Calculated properties

## CdZn2S3 (100) surface (I-4m2), 5.9 Å thick
CHGNet 0.3.0 (machine-learned potential) results
specific surface energy: 0.31 J/m²

## In2GaAlP4 (Cm), (010) surface, 10.0 Å film
GGA-PBEsol results
specific surface energy: 0.66 J/m²

## Fe (elemental iron) (Fm-3m), (001) facet, 6.8 Å thick
MACE-MPA-0 (machine-learned potential) results
specific surface energy: 2.27 J/m²
observed: Fe (phase not stated): mean surface energy 1.95 J/m² (solid-vapor surface)

## ZnSiAsBi (11-20) surface (R3m), 6.2 Å thick
vdW-DF-C09 results
remark: doubtful: it includes the strain energy of another functional's geometry
specific surface energy: 0.70 J/m²

## Ca2NCl (calcium nitride chloride) (R-3m), (11-20) facet, 9.0 Å thick
GGA-PBE results
remark: doubtful: it includes the strain energy of another functional's geometry
specific surface energy: 1.09 J/m²

## SrMgSe2 (110) surface (P4/mmm), 14.8 Å thick
GGA-PBEsol results
specific surface energy: 0.23 J/m²

## TiVGe4 (F222), (110) surface, 8.6 Å film
GGA-PBEsol results
remark: doubtful: it includes the strain energy of another functional's geometry
specific surface energy: 1.75 J/m²

## vacancy-ordered double perovskite cesium hexachlorotungstate(IV), (111) facet, 12.2 Å thick
MACE-MPA-0 (machine-learned potential) results
specific surface energy: 0.07 J/m²

## rock-salt titanium(III) nitride (001) surface, 10.6 Å thick
GGA-PBEsol results
remark: doubtful: it includes the strain energy of another functional's geometry
specific surface energy: 1.55 J/m²

## Cu3Zn (R-3m), (11-20) surface, 5.1 Å film
MACE-MPA-0 (machine-learned potential) results
specific surface energy: 1.27 J/m²

## tetragonal hafnium(IV) oxide (100) surface, 10.7 Å thick
GGA-PBE results
remark: doubtful: it includes the strain energy of another functional's geometry
specific surface energy: 1.02 J/m²

## YSc4N5 (100) surface (C2/m), 18.8 Å thick
GGA-PBE results
specific surface energy: 2.77 J/m²